First-principles data

Crystal; Space group; Method; DOS at EF [per eV per atom]
monoclinic Fe3Ni6Rh; #11; r²SCAN; 0.68
monoclinic Co3Ni4Rh2; #12; r²SCAN; 0.83
Sm5Ir2; C2/c; r²SCAN; 0.95
orthorhombic NbCoAs; #62; r²SCAN; 0.40
orthorhombic Ca8InAl2; #71; r²SCAN; 0.38
monoclinic Sr2Ir3Zn2; #12; r²SCAN; 0.31
orthorhombic Hf2ZrCo4Si4; #71; r²SCAN; 0.42
hexagonal Mn4FeZnN2; #187; r²SCAN; 0.42
monoclinic Ta3Te4Se2; #12; r²SCAN+rVV10; 0.34
tetragonal La5Pd2Sn; #140; r²SCAN; 0.91
orthorhombic LuB2C; #55; r²SCAN; 0.18
Li2IrPtCd2In2; P-4m2; r²SCAN; 0.32
tetragonal YbMnIrGe2; #119; r²SCAN; 0.86
SrCaMg2; P4/mmm; r²SCAN; 0.86
rhombohedral Mn3RhS6; #148; r²SCAN; 0.41
monoclinic Au3Sn3Sb; #11; r²SCAN; 0.37
Sc3Rh2Ga4; C2/m; r²SCAN; 0.50
orthorhombic YMg3Ga2; #71; r²SCAN; 0.38
monoclinic Pd8P2Te; #12; r²SCAN; 0.37
Sc4IrPd3; P4/mmm; r²SCAN; 0.56
rhombohedral Sc2ZrFe9; #166; r²SCAN; 0.54
NdCu4P2; Pnnm; r²SCAN; 0.19
cubic tricopper silicide; #223; r²SCAN; 0.35
Mg3RhIn3Ge2; P-62m; r²SCAN; 0.30